{"compound": "Si5C3", "space_group": "#156", "system": "neutral carbon-on-silicon antisite defect (C_Si) (site 5 of 5), 32-atom cell", "method": "PBEsol", "density of states N(E) averaged over approximately EF ± 0.4 eV [states/eV per atom]": 0.155}
{"compound": "Pt2I3Br2Cl", "space_group": "#1", "method": "r2SCAN", "formation energy per atom [eV/atom]": -0.43}
{"compound": "rock-salt NbC", "space_group": "Fm-3m", "system": "Cu substituting for Nb, 1 in 16", "method": "BEEF-vdW", "substitutional energy [eV]": 4.69}
{"compound": "Ag2CuPS4", "space_group": "I-4", "system": "(100) surface, 5.5 Å film", "method": "HSE06", "EA [eV]": 3.26}
{"compound": "Ag2SnTiTe4", "space_group": "#42", "method": "r2SCAN", "lattice constant a [Å]": 8.841, "b lattice parameter [Å]": 9.830, "lattice parameter c [Å]": 12.34, "ρ_calc [g cm⁻³]": 5.527, "average nearest-neighbor distance [Å]": 2.708, "average distance from Ag to its 4 nearest neighbors [Å]": 2.819}
{"compound": "Zn2SiO4(100) surface", "space_group": "#121", "system": "4.7 Å film", "method": "LDA", "E_vac − E_VBM [eV]": 7.89}
{"compound": "Hf2SSe3", "system": "sheet", "method": "HISS", "computed widest band gap in the vicinity of the Fermi level [eV]": 1.783, "computed E_gap (HOMO-LUMO) [eV]": 1.783}
{"compound": "BiSO3F(010) surface", "space_group": "#11", "system": "14.2 Å film", "method": "HSEsol+SOC", "EA [eV]": 4.00}
{"compound": "hexagonal YH3O3(0001) surface", "space_group": "#176", "system": "3.5 Å film", "method": "SCAN", "EA [eV]": 0.99}
{"compound": "Ca2Mg3Y(110) surface", "space_group": "#123", "system": "5.4 Å film", "method": "HSE06", "computed band-gap energy [eV]": 0.00}
{"compound": "ScSbSeTe2", "space_group": "C2/m", "system": "sheet, 2 layers", "method": "HSE06+D3", "average nearest-neighbor distance [Å]": 2.756, "thickness excluding van der Waals radii [Å]": 17.05, "average layer spacing d_avg [Å]": 10.16}
{"compound": "LiSrHTa2O7", "space_group": "Ama2", "system": "Ru substituting for Ta (6-fold site), 25% Ru", "method": "r2SCAN", "lattice constant a [Å]": 5.512, "b lattice parameter [Å]": 5.478, "lattice parameter c [Å]": 18.78, "avg. dopant–NN distance (6 neighbors) [Å]": 1.936, "change in cell volume per atom [%]": -1.647}
{"compound": "VRu2Ga", "space_group": "Fm-3m", "system": "(110) surface, 6.3 Å film", "method": "PBEsol", "work function [eV]": 4.71}
{"compound": "CaLaCo4Ge4(101) surface", "space_group": "#123", "system": "11.1 Å film", "method": "HSE06", "density of states N(E) averaged over approximately EF ± 0.2 eV [states/eV per atom]": 0.310}
{"compound": "Au5Ag4In6", "space_group": "Cm", "system": "Zn substituting for In (site 1 of 6), 1 in 18", "method": "PBEsol", "lattice constant a [Å]": 7.709, "b lattice parameter [Å]": 4.442, "lattice parameter c [Å]": 19.25, "avg. dopant–NN distance (10 neighbors) [Å]": 2.991, "change in cell volume per atom [%]": -0.715}
{"compound": "Mo3Ni", "space_group": "#223", "method": "r2SCAN", "density of states N(E) averaged over approximately EF ± 0.4 eV [states/eV per atom]": 1.063, "G_Hill [GPa]": 111.0, "Young's modulus E in the Hill approximation [GPa]": 292.1, "elastic stiffness constant C11 [GPa]": 497.3, "elastic stiffness constant C12 [GPa]": 147.2, "elastic stiffness constant C44 [GPa]": 81.15}
{"compound": "Zr4Au4AlGa3", "space_group": "#215", "method": "PBEsol", "reciprocal of the direction-averaged inverse hole effective mass [m₀]": 0.271, "G_Hill [GPa]": 53.80, "Young's modulus E in the Hill approximation [GPa]": 141.8, "Γ-point frequency of the computational cell's topmost phonon branch [1/cm]": 288.1, "mixing energy relative to ZrAuGa and ZrAuAl in the F-43m structure [meV per atom]": -0.101, "Poisson's ratio (Voigt–Reuss–Hill average)": 0.318}
{"compound": "Nb12Al3Sn", "space_group": "Pmmm", "method": "LDA", "density of states N(E) averaged over approximately EF ± 0.4 eV [states/eV per atom]": 1.205}
{"compound": "MoCu2Al6", "space_group": "#164", "system": "substitutional iron impurity at the molybdenum site (Fe_Mo), 1 in 4", "method": "r2SCAN", "lattice constant a [Å]": 3.985, "lattice parameter c [Å]": 10.74, "avg. dopant–NN distance (8 neighbors) [Å]": 2.610, "change in cell volume per atom [%]": -0.203}
{"compound": "Au3Cu(100) surface", "space_group": "#139", "system": "7.9 Å film", "method": "HSE12s", "computed band-gap energy [eV]": 0.00, "experiment": "bulk Au3Cu (ordered L1_2, Pm-3m): band gap 0 eV (metallic, no gap)"}
{"compound": "MnV2S6", "space_group": "C2/m", "system": "sheet, 1 layer", "method": "rVV10", "remark": "doubtful", "average nearest-neighbor distance [Å]": 2.323, "thickness excluding van der Waals radii [Å]": 2.967, "lattice constant a [Å]": 3.225, "b lattice parameter [Å]": 16.68}
{"compound": "Hf2TaSSe5", "system": "neutral selenium vacancy (V_Se) (site 1 of 5) in a sheet, 27-atom cell, from the pure elements", "method": "optB88-vdW", "remark": "doubtful: it includes the strain energy of another functional's geometry", "defect formation enthalpy ΔHf [eV]": 3.23}
{"compound": "CdHg2Zn3Te6", "space_group": "#157", "method": "MACE-MPA-0 (machine-learned potential)", "G_Hill [GPa]": 16.04, "Young's modulus E in the Hill approximation [GPa]": 42.36, "Γ-point frequency of the computational cell's topmost phonon branch [1/cm]": 155.2, "mixing energy relative to CdZnTe2 and HgZnTe2 in the P3m1 structure [meV per atom]": 0.135, "Poisson's ratio (Voigt–Reuss–Hill average)": 0.321, "longitudinal wave speed cL in a polycrystal [km s⁻¹]": 3.146}
{"compound": "TiHf4NbC6", "space_group": "P3m1", "system": "V substituting for Hf (site 1 of 4), 1 in 16", "method": "MVS", "density of states N(E) averaged over approximately EF ± 0.4 eV [states/eV per atom]": 0.192}
{"compound": "La4InCl5", "space_group": "#12", "system": "neutral chlorine vacancy (V_Cl) (site 2 of 3), 30-atom cell, from the pure elements", "method": "TM", "remark": "doubtful: it includes the strain energy of another functional's geometry", "defect formation enthalpy ΔHf [eV]": 4.48}
{"compound": "scheelite-type CaMoO4", "space_group": "#88", "system": "substitutional chromium impurity at the molybdenum site (Cr_Mo), 1 in 4", "method": "HSE06", "remark": "doubtful: it includes the strain energy of another functional's geometry", "substitutional energy [eV]": 2.71}
{"compound": "FePt4Zn(110) surface", "space_group": "#123", "system": "7.7 Å film", "method": "HSE03", "work function [eV]": 5.02}
{"compound": "ZrSn3S4Se4", "space_group": "#12", "method": "HSE06", "computed widest band gap in the vicinity of the Fermi level [eV]": 0.799, "computed E_gap (HOMO-LUMO) [eV]": 0.799}
{"compound": "MgNbOsGa(110) surface", "space_group": "#216", "system": "15.5 Å film", "method": "MS1", "remark": "doubtful: it includes the strain energy of another functional's geometry", "surface energy γ [J/m2]": 2.05}
{"compound": "ordered In1.5Ga1.5Se4", "space_group": "#166", "system": "neutral gallium-on-selenium antisite defect (Ga_Se) (next to 2 Ga and 2 In), 28-atom cell", "method": "PBEsol", "density of states N(E) averaged over approximately EF ± 0.4 eV [states/eV per atom]": 0.233}
{"compound": "AuSn4Sb2(110) surface", "space_group": "#12", "system": "7.9 Å film", "method": "vdW-DF", "remark": "doubtful: it includes the strain energy of another functional's geometry", "surface energy γ [J/m2]": 0.23}
{"compound": "La2BiSbTe2", "space_group": "#115", "system": "neutral tellurium self-interstitial (Te_i), 24-atom cell", "method": "r²SCAN+D3(BJ)-ATM", "computed E_gap (HOMO-LUMO) [eV]": 0.000}